Relaxed structures from a DFT study of the reaction Al(CH3)2Cl* → Al(CH3)Cl* + CH3* on Al-terminated θ-CuAl2(001) precovered with 6.8 I per nm²

They can include metastable forms and reference structures, such as a clean host or a free molecule. Learned potentials proposed many of the starting structures, and made any amorphous part.

A slab (Al64Cu24I10), relaxed in rev-vdW-DF2 with the first 48 atoms held:
98
Lattice="12.0884 0 0 0 12.0884 0 0 0 27.5" pbc="T T F"
Al 3.979 0.957 6
Al 10.023 0.957 6
Al 0.957 2.065 6
Al 7.001 2.065 6
Al 5.088 3.979 6
Al 11.132 3.979 6
Al 2.065 5.088 6
Al 8.11 5.088 6
Al 3.979 7.001 6
Al 10.023 7.001 6
Al 0.957 8.11 6
Al 7.001 8.11 6
Al 5.088 10.023 6
Al 11.132 10.023 6
Al 2.065 11.132 6
Al 8.11 11.132 6
Cu 0 0 7.218
Cu 6.044 0 7.218
Cu 3.022 3.022 7.218
Cu 9.066 3.022 7.218
Cu 0 6.044 7.218
Cu 6.044 6.044 7.218
Cu 3.022 9.066 7.218
Cu 9.066 9.066 7.218
Al 2.065 0.957 8.435
Al 8.11 0.957 8.435
Al 5.088 2.065 8.435
Al 11.132 2.065 8.435
Al 0.957 3.979 8.435
Al 7.001 3.979 8.435
Al 3.979 5.088 8.435
Al 10.023 5.088 8.435
Al 2.065 7.001 8.435
Al 8.11 7.001 8.435
Al 5.088 8.11 8.435
Al 11.132 8.11 8.435
Al 0.957 10.023 8.435
Al 7.001 10.023 8.435
Al 3.979 11.132 8.435
Al 10.023 11.132 8.435
Cu 0 0 9.653
Cu 6.044 0 9.653
Cu 3.022 3.022 9.653
Cu 9.066 3.022 9.653
Cu 0 6.044 9.653
Cu 6.044 6.044 9.653
Cu 3.022 9.066 9.653
Cu 9.066 9.066 9.653
Al 3.95 6.977 10.695
Al 8.145 11.165 10.696
Al 3.973 0.979 10.824
Al 10.011 0.976 10.793
Al 0.912 2.086 10.833
Al 6.99 2.083 10.76
Al 5.111 3.958 10.842
Al 2.09 5.088 10.846
Al 10.018 6.951 10.782
Al 11.14 9.991 10.773
Al 11.105 3.953 10.903
Al 8.095 5.054 10.875
Al 0.931 8.096 10.889
Al 6.991 8.138 10.915
Al 5.106 10.017 10.913
Al 2.056 11.153 10.864
Cu 3.029 3.064 12.127
Cu 6.039 6.047 12.089
Cu 9.106 9.046 12.12
Cu 3.002 9.093 12.089
Cu 5.998 0.022 12.153
Cu 9.05 3.004 12.207
Cu 0.036 5.933 12.157
Cu 11.959 12.029 12.153
Al 1.999 1.011 13.087
Al 8.283 6.829 13.069
Al 2.1 7.065 13.236
Al 4.833 7.883 13.155
Al 11.143 7.962 13.228
Al 3.855 11.204 13.178
Al 4.031 5.119 13.281
Al 1.008 10.027 13.278
Al 7.495 10.511 13.256
Al 7.517 1.44 13.427
Al 6.881 4.078 13.367
Al 4.823 1.949 13.47
Al 1.267 4.196 13.485
Al 10.161 4.961 13.472
Al 10.392 1.406 13.558
Al 10.358 10.626 13.589
I 0.427 1.884 15.234
I 6.187 9.114 15.199
I 0.658 7.544 15.495
I 2.421 10.665 15.569
I 8.576 1.382 15.819
I 2.846 4.641 15.763
I 6.732 5.131 15.777
I 4.774 1.392 16.025
I 10.465 4.774 16.053
I 10.167 10.094 16.142
